DFT results

Within r2SCAN+rVV10 shifted to the HSE06 gap, ZnF$_2$ (zinc fluoride) in Cmce is found to have a refractive index in the long-wavelength limit of 1.49, an electronic part of the relative permittivity (ε$_{el}$) of 2.23, an optical constant n at 589 nm of 1.50, a birefringence in the long-wavelength limit of 0.054, an optical birefringence at 589 nm of 0.056 and a reciprocal dispersive power of 88. In experiments on ZnF2 (rutile, P42/mnm), the refractive index is 1.497 (single crystal).
Within r2SCAN+rVV10 shifted to the HSE06 gap, C$_{12}$H$_8$O$_4$Pb in C2/c is found to have a refractive index in the long-wavelength limit of 2.04, an electronic part of the relative permittivity (ε$_{el}$) of 4.14, an optical constant n at 589 nm of 2.24, a birefringence in the long-wavelength limit of 0.649, an optical birefringence at 589 nm of 0.961 and a reciprocal dispersive power of 4.7.
Within r2SCAN shifted to the HSE06 gap, HgP$_2$ (mercury phosphide) in P4$_3$2$_1$2 is found to have a refractive index in the long-wavelength limit of 3.31, an electronic part of the relative permittivity (ε$_{el}$) of 11.0, an optical constant n at 589 nm of 4.25, a birefringence in the long-wavelength limit of 0.024, an optical birefringence at 589 nm of 0.085 and an E$_{onset}$ (direct absorption, α = 1/μm) of 1.99 eV.
Na$_2$H$_2$Se in C2/c was studied in r2SCAN shifted to the HSE06 gap, where its refractive index in the long-wavelength limit equals 1.92, its electronic part of the relative permittivity (ε$_{el}$) equals 3.69, its optical constant n at 589 nm equals 2.00, its birefringence in the long-wavelength limit equals 0.075, its optical birefringence at 589 nm equals 0.089 and its reciprocal dispersive power equals 16.
LiPbP3O9 in P-1 was studied in r2SCAN shifted to the HSE06 gap+SOC, where its refractive index in the long-wavelength limit equals 1.72, its electronic part of the relative permittivity (ε$_{el}$) equals 2.95, its optical constant n at 589 nm equals 1.74, its birefringence in the long-wavelength limit equals 0.043, its optical birefringence at 589 nm equals 0.045 and its reciprocal dispersive power equals 46.
CsYScI$_6$ (cesium yttrium scandium iodide) in C2 was studied in r2SCAN+rVV10 shifted to the HSE06 gap, where its refractive index in the long-wavelength limit equals 1.97, its electronic part of the relative permittivity (ε$_{el}$) equals 3.88, its optical constant n at 589 nm equals 2.00, its birefringence in the long-wavelength limit equals 0.189, its optical birefringence at 589 nm equals 0.353 and its E$_{onset}$ (direct absorption, α = 1/μm) equals 1.93 eV.
Within r2SCAN shifted to the HSE06 gap, K$_6$H$_5$Cl in C2/m is found to have a refractive index in the long-wavelength limit of 1.57, an electronic part of the relative permittivity (ε$_{el}$) of 2.45, an optical constant n at 589 nm of 1.60, a birefringence in the long-wavelength limit of 0.001, an optical birefringence at 589 nm of 0.001 and a reciprocal dispersive power of 21.
BaCuAsSe3 in P2_1/m, no. 11 was studied in r2SCAN+rVV10 shifted to the HSE06 gap, where its refractive index in the long-wavelength limit equals 3.27, its electronic part of the relative permittivity (ε$_{el}$) equals 10.7, its optical constant n at 589 nm equals 3.94, its birefringence in the long-wavelength limit equals 0.319, its optical birefringence at 589 nm equals 0.575 and its E$_{onset}$ (direct absorption, α = 1/μm) equals 1.73 eV.
Within r2SCAN+U shifted to the HSE06 gap, FeNbF$_6$ (iron niobium fluoride) in P-1 is found to have a refractive index in the long-wavelength limit of 1.57, an electronic part of the relative permittivity (ε$_{el}$) of 2.48, an optical constant n at 589 nm of 1.63, a birefringence in the long-wavelength limit of 0.044, an optical birefringence at 589 nm of 0.072 and an E$_{onset}$ (direct absorption, α = 1/μm) of 2.32 eV.
Ba3GeO in Imma was studied in r2SCAN+rVV10 shifted to the HSE06 gap, where its refractive index in the long-wavelength limit equals 3.95, its electronic part of the relative permittivity (ε$_{el}$) equals 15.6, its optical constant n at 589 nm equals 3.36, its birefringence in the long-wavelength limit equals 0.253, its optical birefringence at 589 nm equals 0.762 and its E$_{onset}$ (direct absorption, α = 1/μm) equals 0.43 eV.
Within r2SCAN+U+rVV10 shifted to the HSE06 gap, RbHgMnBr5 in C2/c is found to have a refractive index in the long-wavelength limit of 1.94, an electronic part of the relative permittivity (ε$_{el}$) of 3.76, an optical constant n at 589 nm of 2.05, a birefringence in the long-wavelength limit of 0.117, an optical birefringence at 589 nm of 0.145 and an E$_{onset}$ (direct absorption, α = 1/μm) of 2.73 eV.
KHfF$_5$ (potassium hafnium fluoride) in Immm was studied in r2SCAN shifted to the HSE06 gap, where its refractive index in the long-wavelength limit equals 1.37, its electronic part of the relative permittivity (ε$_{el}$) equals 1.89, its optical constant n at 589 nm equals 1.38, its birefringence in the long-wavelength limit equals 0.039, its optical birefringence at 589 nm equals 0.041 and its reciprocal dispersive power equals 89.
Within r2SCAN+rVV10 shifted to the HSE06 gap, Fr$_4$ZrSe$_4$ (francium zirconium selenide) in I-42m is found to have a refractive index in the long-wavelength limit of 2.05, an electronic part of the relative permittivity (ε$_{el}$) of 4.20, an optical constant n at 589 nm of 2.16, a birefringence in the long-wavelength limit of 0.014, an optical birefringence at 589 nm of 0.015 and a reciprocal dispersive power of 11.
C$_3$H$_9$Li$_2$NO$_7$S in P-1 was studied in r2SCAN+rVV10 shifted to the HSE06 gap, where its refractive index in the long-wavelength limit equals 1.54, its electronic part of the relative permittivity (ε$_{el}$) equals 2.39, its optical constant n at 589 nm equals 1.56, its birefringence in the long-wavelength limit equals 0.076, its optical birefringence at 589 nm equals 0.080 and its reciprocal dispersive power equals 77.
Within r2SCAN shifted to the HSE06 gap, CsBaNp$_2$O$_7$ (cesium barium neptunium oxide) in P4/mmm is found to have a refractive index in the long-wavelength limit of 2.11, an electronic part of the relative permittivity (ε$_{el}$) of 4.43, an optical constant n at 589 nm of 2.37, a birefringence in the long-wavelength limit of 0.116, an optical birefringence at 589 nm of 0.392 and an E$_{onset}$ (direct absorption, α = 1/μm) of 2.34 eV.
Within r2SCAN+rVV10 shifted to the HSE06 gap, C$_4$H$_{16}$CaCl$_2$N$_8$O$_4$ in P2$_1$/c is found to have a refractive index in the long-wavelength limit of 1.60, an electronic part of the relative permittivity (ε$_{el}$) of 2.57, an optical constant n at 589 nm of 1.62, a birefringence in the long-wavelength limit of 0.072, an optical birefringence at 589 nm of 0.078 and a reciprocal dispersive power of 51.
Within r2SCAN shifted to the HSE06 gap, Ba$_3$Cu$_2$O$_5$ (barium copper oxide) in Immm is found to have a refractive index in the long-wavelength limit of 2.35, an electronic part of the relative permittivity (ε$_{el}$) of 5.54, an optical constant n at 589 nm of 2.72, a birefringence in the long-wavelength limit of 0.814, an optical birefringence at 589 nm of 1.493 and an E$_{onset}$ (direct absorption, α = 1/μm) of 2.78 eV.
Na$_2$TbScSe$_4$ (sodium terbium scandium selenide) in P2/m was studied in r2SCAN shifted to the HSE06 gap, where its refractive index in the long-wavelength limit equals 2.42, its electronic part of the relative permittivity (ε$_{el}$) equals 5.88, its optical constant n at 589 nm equals 2.62, its birefringence in the long-wavelength limit equals 0.170, its optical birefringence at 589 nm equals 0.253 and its E$_{onset}$ (direct absorption, α = 1/μm) equals 3.10 eV.
NaHg$_2$IO$_6$ in R-3 was studied in r2SCAN shifted to the HSE06 gap, where its refractive index in the long-wavelength limit equals 2.08, its electronic part of the relative permittivity (ε$_{el}$) equals 4.33, its optical constant n at 589 nm equals 2.17, its birefringence in the long-wavelength limit equals 0.123, its optical birefringence at 589 nm equals 0.150 and its E$_{onset}$ (direct absorption, α = 1/μm) equals 3.08 eV.
K$_3$Nb$_2$AsSe$_{11}$ in Cc was studied in r2SCAN+rVV10 shifted to the HSE06 gap, where its refractive index in the long-wavelength limit equals 2.79, its electronic part of the relative permittivity (ε$_{el}$) equals 7.78, its optical constant n at 589 nm equals 3.37, its birefringence in the long-wavelength limit equals 0.385, its optical birefringence at 589 nm equals 0.513 and its E$_{onset}$ (direct absorption, α = 1/μm) equals 2.01 eV.
Within r2SCAN shifted to the HSE06 gap, Mg3(AsO4)2 in I-4 is found to have a refractive index in the long-wavelength limit of 1.71, an electronic part of the relative permittivity (ε$_{el}$) of 2.91, an optical constant n at 589 nm of 1.72, a birefringence in the long-wavelength limit of 0.036, an optical birefringence at 589 nm of 0.037 and a reciprocal dispersive power of 58.
Li$_2$CaMg$_2$Si$_2$ (lithium calcium magnesium silicide) in R-3m was studied in r2SCAN shifted to the HSE06 gap, where its refractive index in the long-wavelength limit equals 3.64, its electronic part of the relative permittivity (ε$_{el}$) equals 13.3, its optical constant n at 589 nm equals 5.47, its birefringence in the long-wavelength limit equals 0.237, its optical birefringence at 589 nm equals 0.203 and its E$_{onset}$ (direct absorption, α = 1/μm) equals 1.64 eV.
Within r2SCAN+U shifted to the HSE06 gap, CuCoP$_2$O$_7$ in P1 is found to have a refractive index in the long-wavelength limit of 1.76, an electronic part of the relative permittivity (ε$_{el}$) of 3.11, an optical constant n at 589 nm of 1.81, a birefringence in the long-wavelength limit of 0.134, an optical birefringence at 589 nm of 0.171 and a reciprocal dispersive power of 19.
Within r2SCAN+rVV10 shifted to the HSE06 gap, Cs$_2$SnI$_4$ (cesium tin iodide) in I4/mmm is found to have a refractive index in the long-wavelength limit of 2.38, an electronic part of the relative permittivity (ε$_{el}$) of 5.65, an optical constant n at 589 nm of 2.41, a birefringence in the long-wavelength limit of 0.463, an optical birefringence at 589 nm of 0.335 and an E$_{onset}$ (direct absorption, α = 1/μm) of 1.17 eV.